[PBEsol] ordered Hf0.25Ti0.75Si (Pm, monoclinic), biaxial ε∥ = -2%, (001) plane: mean density of states in a window of roughly ±0.2 eV centred on EF = 0.297 states/eV per atom, E(ε) − E(0) = 12.16 meV per atom, mean in-plane stress σ∥ (positive = tensile) = -6.074 GPa
[PW91] Ta (Im-3m): mean density of states in a window of roughly ±0.2 eV centred on EF = 1.350 states/eV per atom, average band velocity magnitude at EF = 5.934 10⁵ m/s
[PBEsol] HfScB2 (Pmc2_1, orthorhombic), cell parameters taken from HfTiB2: mean density of states in a window of roughly ±0.2 eV centred on EF = 0.644 states/eV per atom
[PBEsol] Zr3Hf (Pm-3m): mean density of states in a window of roughly ±0.2 eV centred on EF = 1.401 states/eV per atom, average band velocity magnitude at EF = 4.622 10⁵ m/s
[r2SCAN] scandium monoantimonide (P6_3/mmc, hexagonal) (remark: doubtful): mean density of states in a window of roughly ±0.2 eV centred on EF = 0.072 states/eV per atom
[PBEsol] CsCl-type MgPd (Pm-3m, cubic), +3% strain along [001], no Poisson relaxation: mean density of states in a window of roughly ±0.2 eV centred on EF = 0.417 states/eV per atom, uniaxial stress (+ tensile, − compressive) = 2.139 GPa
[revPBE] BaAl2PbO6 (P4/mmm, tetragonal): mean density of states in a window of roughly ±0.2 eV centred on EF = 0.633 states/eV per atom
[PBEsol] calcite-type titanium(III) borate: mean density of states in a window of roughly ±0.2 eV centred on EF = 0.633 states/eV per atom, spin polarization near the Fermi level = 99.99 %, largest atomic spin magnetic moment = 0.805 μB